DFT results

r2SCAN+rVV10 gives the (10-10) surface plane of TlInS (P31m) an E_ads of intact CO2 with the calculation's own functional of -0.30 eV.